Computed values

We ran DD-r2SCAN on F on O's site next to a vacancy of O in HfSiO4 [I41/amd] (in its lowest form at each charge) (remark: not checked against measurements) and found that its charge-state transition level (3+/+) referenced to the VBM is 3.98 eV, its pressure coefficient of ε(+3/+1) − E_V is -24 meV/GPa and its pressure coefficient of the energy separation from the (+3/+1) level up to the CBM is 48 meV/GPa.
We ran r²SCAN on an O atom (bonded to 2 In and 2 Zn at 1.93 to 2.22 Å) in a-InGaZnO (In:Ga:Zn = 1:1:2) (quenched, defect-free, sample ID 2) (remark: such values missed their lab check; a learned potential made the glass) and found that its ¹⁷O quadrupole coupling C_Q (eQV_zz/h) is -1.50 MHz and its EFG asymmetry parameter η is 0.42.
When COOH(a) → CO2(a) + H(a) on CoAl(110)-Al/Co is calculated with r2SCAN+rVV10//rev-vdW-DF2 (remark: the same calculation in rev-vdW-DF2 missed its lab check; the slab's lower magnetic state isn't used), the activation barrier relative to the adsorbed reactant is 1.36 eV.
When the aqueous oxidation of the Si-Si bond of Si(OSiH3)2(SiH3)-SiH3 (a cluster model of silicon under its native oxide) by H2O2 (3 further explicit waters, etchant at 1 mol/L, multistep oxidation) is calculated with LC-ωPBE-D3(BJ)/SMD//B3LYP-D4 (remark: this method missed its lab check; in ωB97M-V/SMD it lies below a neighboring minimum, so is no barrier from that side), the G(TS1) − G(separated reactants) for Si–O bond formation with H transfer at 25 °C is 66.9 kJ/mol.
We ran HSE06 (relaxed in HSE06) on N on O's site in amorphous In-Ga-Zn oxide (In:Ga:Zn = 3:2:1) (at an O site originally bonded to Zn at 2.01 Å, In at 2.04 Å, In at 2.10 Å) (remark: a learned potential made the glass; not checked against measurements, and a related check on crystals missed; one site in one model) and found that its effective U of the defect is -0.39 eV.
When the reaction NiCp2* + O* → Ni(cyclo[CCHCHCHCH])(Cp)* + OH* on Ni(111) is calculated with RPBE//rev-vdW-DF2, the ΔE‡ from the separately adsorbed reactants is 1.32 eV.
When an O atom (neighbours Ga at 1.81 Å (which has 4 O), Zn at 1.96 Å (4 O), In at 2.00 Å (4 O); 2.56 Å from the defect) at an O vacancy (charge +2; the missing O was bonded to 2 In and 1 Zn; nearest metals In at 2.0 Å, In at 2.1 Å, Zn at 2.8 Å, Zn at 3.5 Å and Ga at 3.6 Å) in amorphous InGaZnO4 is calculated with HSE06 on r2SCAN geometries (remark: such values missed their lab check; a learned potential made the glass; includes a lasting rearrangement of the glass; the sign means little, as η is near 1), the ¹⁷O quadrupole coupling C_Q (eQV_zz/h) is -5.69 MHz and the EFG asymmetry parameter η is 1.
When the band of the Si-O stretch of OH bonded to Si (mixed with the motion of the slab's own bonds; 2 modes per cell) at the reacting site before the step Hf-O-H* + SiCl4 → Hf-O-SiCl3* + HCl (earlier: HfCl4 binds at O-H and loses Cl as HCl, then H2O replaces the grafted group's Cl with OH, releasing HCl (three times)) on (101)-oriented alpha-cristobalite SiO2 with 4.9 Q3 Si-OH surface sites per nm² (1.6 nm² supercell) is calculated with rev-vdW-DF2 (remark: not checked against measurements), the infrared band strength per cell for out-of-plane polarisation is 100 km/mol.
When the pre-reaction adduct of Al(CH3)3 with the OSiH2OSiH2 ring en route to Al(OSiH2OSiH2CH3)(CH3)2 in the gas phase (singlet; second reactant: a molecular model of a siloxane ring of two Si; surface modeled: silica) is calculated with PW6B95-D3(BJ)//ωB97X-D3(BJ) (remark: not checked against measurements), the ΔH(298 K) relative to separated reactants is -79.3 kJ/mol.
When a Ga atom (bonded to 4 O; 2.86 Å from the defect) at interstitial H (charge -1; as a hydroxyl; nearest metals Ga at 2.4 Å, Zn at 2.7 Å, Ga at 2.9 Å, In at 3.1 Å and In at 3.2 Å) in amorphous In-Ga-Zn oxide (In:Ga:Zn = 1:3:2) is calculated with LAK on r2SCAN geometries (remark: such values missed their lab check; a learned potential made the glass; metals trap two of the electrons, and in HSE06 such forms are almost never as stable as charge +1; includes a lasting rearrangement of the glass), the C_Q(⁷¹Ga) is -16.6 MHz.
When N on C's site next to O on C's site in 4H-SiC [P63mc] (4H polytype, charge 0, spin 1/2, on the hexagonal site of C and the quasi-cubic site of C, about Cs symmetry, nucleus: Si with 4 C at 1.87 to 1.90 Å, 3.1 Å from the atom with the most spin, mean of 2 alike) is calculated with HSE06 (remark: this charge is never the stable one; the isotropic part lacks core polarization), the A_iso(²⁹Si) is -38.0 MHz and the ²⁹Si anisotropic HFCC A_aniso (A∥ = A_iso + 2A_aniso) is -0.70 MHz.
We ran r2SCAN ΔSCF on r2SCAN+rVV10 geometries on a C atom (bonded to 2 H and C, and to 3 Mo of the surface) of intact adsorbed C2H4 on Mo(110) (clean surface) (adsorbed at a surface density of 0.89 × 10¹⁴ per cm²) (remark: at best metastable, as a reacted form is lower) and found that its binding energy of the C 1s photoemission line (zero at the Fermi level, calibrated using one measured line) is 284.31 eV.
When Ce-substituted Pca2₁ ZrO2, 6.25% of cation sites (uniform cation-plane-crossing switching path through Pbcm (oxygen crosses), (001) film, ε_biax = -1%, one quasirandom Zr30Ce2O64 cell) is calculated with r2SCAN+rVV10 (remark: this method missed its lab check; real films switch at far lower fields), the intrinsic switching field from the maximum slope of the energy path, forward is 14.0 MV/cm and the E_c,int from the path's maximum slope, backward direction is 13.9 MV/cm.
When the product complex of the gas-phase reaction HfCp2Cl2 + cyclo[NHSiH2NHSiH2] → Hf(cyclo[NSiH2NHSiH2])Cp2Cl + HCl (singlet; second reactant: a molecular model of a silazane ring of two Si; surface modeled: silicon nitride) is calculated with ωB97X-D3(BJ), the d(H–Cl) for the bond formed by the reaction is 1.34 Å and the H–Cl Mayer BO (bond made in the reaction) is 0.80.
We ran PBE0-D3(BJ)//ωB97X-D3(BJ) on the gas-phase ion-pair formation e⁻ + MgH(OMe) → Mg(OMe)⁺ + H⁻ + e⁻ (remark: not checked against measurements) and found that its 0 K thermochemical limit for the reaction is 9.70 eV.
When the reaction O-H* + Hf(OtBu)4 → O-Hf(OtBu)3* + tBuOH (Hf(OtBu)4 = tetrakis(tert-butoxo)hafnium) on a-Ta2O5 with a surface OH coverage of 4.7 per nm² (1.27 nm² surface unit cell) is calculated with rev-vdW-DF2//r2SCAN+rVV10 (remark: r2SCAN+rVV10 missed its lab check on barriers; a higher saddle may lie on the way; a lower path may exist; crowded by its periodic images; one patch of a glass that a learned potential made; the slab has a lower form), the activation barrier from the adsorbed state is 0.16 eV and the transition-state energy relative to the separated reactants is -1.86 eV.
When an interstitial O2 molecule in a-InGaZnO of composition In:Ga:Zn = 10:1:1 (void-adjacent site, q = 0 geometry: triplet O2, d(O–In) = 2.64 Å, no metal bond on the second O, E_F = E_CBM, referenced to gas-phase O2) is calculated with HSE06 (relaxed in HSE06) (remark: a learned potential made the glass; not checked against measurements, and a related check on crystals missed; without dispersion; one site in one model; includes a lasting rearrangement of the glass), the energy of formation for charge state -2 is 0.34 eV.
When the reaction MoCl5 → MoCl5* (between the inhibitors) at a full inhibitor layer of C6H6 (bound by C6H6 → C6H5* + ½ H2; 2.7 per nm²) on bare W(110) slab (1.48 nm² surface unit cell) is calculated with rev-vdW-DF2//r2SCAN+rVV10 (remark: not checked against measurements; the inhibitors move aside, over an unknown barrier), the reaction energy to the adsorbed products, relative to the separated reactants is -1.60 eV.
When MoO2Cl2 adsorbed on a full inhibitor layer of trichloro(propyl)silane (bound by Si(nPr)Cl3 + H* → SiC3H7Cl2* + HCl; 2.7 per nm²), less one molecule per cell, on amorphous Al2O3 with 7.2 OH per nm² (1.11 nm² cell, gas at 10 Pa) is calculated with transition-state theory on HSE06-D3(BJ)//r2SCAN+rVV10 (remark: not checked against measurements; one patch of a glass that a learned potential made; the slab has a lower form; with estimated vibrations), the log10 of the equilibrium fractional coverage of the molecular (non-dissociated) precursor state at 400 °C, ignoring its reactions is -4.6.
When a nearest-neighbor O_i–N_i pair in diamond cubic elemental silicon [No. 227] (charge 0, spin 1/2, about Cs symmetry, nucleus: Si with 1 N at 1.75 Å and 3 Si at 2.32 to 2.42 Å, 2.72 Å from the atom with the most spin) is calculated with HSE06 (remark: this charge is never the stable one; the isotropic part lacks core polarization), the A_iso(²⁹Si) is -36.1 MHz and the ²⁹Si anisotropic HFCC A_aniso (A∥ = A_iso + 2A_aniso) is -1.65 MHz.
When an O atom (neighbours Zn at 1.88 Å (which has 4 O), In at 2.06 Å (3 O), In at 2.14 Å (5 O); 2.91 Å from the defect) at an O vacancy holding one H (charge 0; as H on metal; the missing O was bonded to 2 In and 2 Zn; nearest metals In at 1.9 Å, In at 2.2 Å, Zn at 2.3 Å, Zn at 2.5 Å and In at 3.5 Å) in a-InGaZnO (In:Ga:Zn = 1:1:4) is calculated with r²SCAN (remark: not checked against measurements; a learned potential made the glass; it may ionize in a larger cell; this form is never the stable one in HSE06), the ¹⁷O a_iso is -62.3 MHz, the smallest-magnitude principal value of the ¹⁷O hyperfine tensor is -50.1 MHz, the principal ¹⁷O HFCC (middle in magnitude) is -50.4 MHz and the largest-magnitude principal value of the ¹⁷O hyperfine tensor is -86.3 MHz.
When the gas-phase protolysis Ga(CH3)3 + H2O2 → Ga(CH3)2(OOH) + CH4 is calculated with CCSD(T)//ωB97X-D3(BJ), the Δ_rH(298 K) is -94.5 kJ/mol.
When gaseous SeMe(SMe)⁻ (doublet, anion of: (methanethiolato)(methyl)selenium) is calculated with ωB97X-D3(BJ), the r(Se-C) (center to ligand) is 1.952 Å, the distance between Se and S is 2.807 Å and the angle C-Se-S is 87 degrees.
We ran r2SCAN+rVV10 on the reaction [CH3O3S]* + Ru(EtCp)2 → EtCp* + [CH3O3S]Ru(EtCp) (Ru(EtCp)2 = bis(ethylcyclopentadienyl)ruthenium) at a full inhibitor layer of methanesulfonic acid (bound by MeSO3H + NH2* → CH3SO3* + NH3; 3.4 per nm²), less one molecule per cell, on a-Si3N4 slab terminated by NH2 (4.3 nm⁻²) and NH (4.3 nm⁻²) (1.16 nm² surface unit cell) (remark: not checked against measurements; from a constrained structure, not a true saddle; its edge-sharing tetrahedra may be unusually reactive; one patch of a glass that a learned potential made; the slab has a lower form) and found that its transition-state energy relative to the separated reactants is 4.51 eV and its activation barrier from the adsorbed state is 5.39 eV.